compound & case & method & remark & result \\
\hline
gas-phase reaction CoCp(CO) + SiH3OH → CoH(OSiH3)Cp(CO) & second reactant: a molecular model of a lone silanol, in its smallest model; surface modeled: silica & PW6B95-D3(BJ)//ωB97X-D3(BJ) & not checked against measurements & reaction enthalpy at 298 K 36.8 kJ/mol \\
the reaction O2* → 2 O* on Ir(111) precovered with 2.9 CH2CHCH2 per nm² & 1.03 nm² cell & optB88-vdW//rev-vdW-DF2 & not checked against measurements & reaction energy (each species adsorbed separately) -2.32 eV \\